DFT results

formula	space group	system	method	remark	result
Rb2VCl3F	Immm	+1.6% uniaxial strain along [001]	LDA	not the ground state	total magnetic moment per atom 0.4 μB per atom
LaHf₂Cu₃In₆ intermetallic	C2/m	-	PBEsol	-	Debye characteristic temperature from elastic data 265.1 K